DFT results

[SevenNet-0 (machine-learned potential)] ordered Mo0.5W0.5N (P3m1), (2,2) superlattice: formation energy = -0.3 eV/atom